Calculated properties

- Nb6AlGa in Pm-3: r²SCAN N(E) within ~0.4 eV of E_F 1.180 states/eV per atom
- Ag7In3 in P-1, neutral point defect V_Ag (site 1 of 4), 30-atom simulation cell, In-rich chemical potentials: PBEsol defect formation energy 0.46 eV
- Bi2Sb4Se4Te5 in P1: r2SCAN+D3(BJ) a-axis length 4.210 Å, lattice constant b 10.42 Å, cell length c 11.13 Å
- ZrTi3Ni4In2Sb2 in C2: HSE06 mass density 7.469 g/cm^3, average nearest-neighbor distance 2.546 Å, a-axis length 8.392 Å, lattice constant b 11.89 Å, cell length c 5.940 Å, angle between the a and c axes of the conventional cell 135.0 degrees
- (110)-oriented CaRhZn surface in Pnma, film thickness 11.1 Å: r²SCAN theoretical band gap 0.00 eV
- Mg3CdSe4 in P-43m, point defect As_Se, substitution level 1/16: r²SCAN a-axis length 5.998 Å, avg. dopant–NN distance (4 neighbors) 2.592 Å, lattice volume change on a per-atom basis 0.293 %
- delafossite CuInO2 in R-3m, Pd substituting for In, 1 in 7: PBEsol substitution energy E_sub 3.32 eV
- wurtz-kesterite Li2CoSnS4: N12 theoretical maximum bandgap in the neighbourhood of the Fermi energy 0.608 eV, theoretical energy of the lowest unoccupied state relative to the highest occupied state 0.608 eV; vs measured: band gap = 2.42 eV (monoclinic)
- TaMo2Si6 in C222: HSE06 N(E) within ~0.4 eV of E_F 0.219 states/eV per atom
- L12 VPt3, point defect Sn_Pt, substitution level 1/24: r2SCAN+D3(BJ)-ATM N(E) within ~0.4 eV of E_F 0.789 states/eV per atom, spin polarisation in the vicinity of the Fermi level 67.46 %, net spin magnetisation per cell 13.34 μB, highest spin moment of any atom 1.884 μB
- LaIr2SnSb in P4/nmm, (100) surface, 8.8 Å film: HISS+SOC N(E) within ~0.2 eV of E_F 0.367 states/eV per atom
- LaLuSc2O6 in Imm2, point defect Mg_Sc, substitution level 1/6: PBEsol substitution energy E_sub 4.57 eV
- Ca2Zn7In in C222, Li substituting for Zn (site 3 of 5), 1 in 21: HSE06 N(E) within ~0.4 eV of E_F 0.369 states/eV per atom
- Zr4Nb2Fe3Zn3 in C2/m: SevenNet-0 (machine-learned potential) formation enthalpy -0.19 eV atom⁻¹
- Cs2KNa3I6 in Cm: MACE-MPA-0 (machine-learned potential) incompressibility 11 GPa
- SnAgAuInBi in P3m1: r²SCAN mass density 8.668 g/cm^3, average nearest-neighbor distance 2.789 Å, a-axis length 4.667 Å, cell length c 15.18 Å, mean bond length at the Au site for 5-fold coordination 2.754 Å, mean bond length at the Ag site for 5-fold coordination 2.828 Å
- Zr4Ti2BSb2 in Amm2: r²SCAN formation enthalpy -0.70 eV atom⁻¹
- Ba3PtPd4Au4 in P2: HISS+SOC N(E) within ~0.4 eV of E_F 0.237 states/eV per atom
- Ca3MgF8 in Immm: HSE06 modulus of rigidity (Hill average) 26.35 GPa, polycrystalline Young's modulus (Hill) 70.54 GPa, ΔH_mix relative to MgF2 (P42/mnm) and CaF2 (P42/mnm) 24.43 meV atom⁻¹, Poisson's ratio (Hill) 0.339, speed of sound (longitudinal, polycrystalline) 6.217 km s⁻¹, aggregate shear-wave velocity V_S 3.072 km s⁻¹
- HfNbInC in P-3m1, neutral point defect V_C (next to 6 Nb), 32-atom supercell, referenced to the pure elements: PBEsol defect formation energy 3.32 eV
- Y2SnC in P6_3/mmc: PBEsol formation enthalpy -0.61 eV atom⁻¹
- Mg2PtSn in P4/mmm, point defect Cu_Pt, substitution level 1/8: r²SCAN N(E) within ~0.4 eV of E_F 0.325 states/eV per atom
- (100)-oriented Ni3CuAl2 surface in Cmmm, film thickness 5.2 Å: HSE06 (remark: doubtful: the k-mesh, or the interpolation on it, may be too coarse) work function Φ 4.48 eV
- Zr2Ta3Si4 in P21/c, (010) surface, 3.4 Å film: PBEsol work function Φ 4.08 eV
- Na3Sr3P2Sb in P31m, Si substituting for P, 1 in 6: HSE06 theoretical maximum bandgap in the neighbourhood of the Fermi energy 0.802 eV, theoretical energy of the lowest unoccupied state relative to the highest occupied state 0.336 eV, net spin magnetisation per cell 1 μB, highest spin moment of any atom 0.186 μB
- TiTaRuCo5 in Pmm2, neutral Ti vacancy, 32-atom cell: r²SCAN N(E) within ~0.4 eV of E_F 0.786 states/eV per atom, spin polarisation in the vicinity of the Fermi level -69.62 %, net spin magnetisation per cell 24.87 μB, highest spin moment of any atom 1.664 μB
- Nb3WV2C6 in Pm, point defect Zr_Nb (site 3 of 3), substitution level 1/6: r2SCAN+SOC substitution energy E_sub -0.74 eV
- Gd2SiO5 in P21/c: PBEsol highest spin moment of any atom 6.872 μB
- (10-10)-oriented TiCu2Al surface in P6_3/mmc, film thickness 7.1 Å: r²SCAN N(E) within ~0.2 eV of E_F 0.724 states/eV per atom
- Hf2ZrTiSe8 in P2, two-dimensional (2D) nanosheet, thickness 1 layer: rev-vdW-DF2 formation enthalpy -1.21 eV atom⁻¹
- In3AlP3As in Cm, neutral As vacancy (site 2 of 2), 32-atom cell, from the pure elements: PET-OMat-S (machine-learned potential) defect formation energy 2.70 eV
- RhIn2S4 in Imma, point defect Cl_S (next to 3 In and 1 Rh), substitution level 1/16: r²SCAN substitution energy E_sub -0.14 eV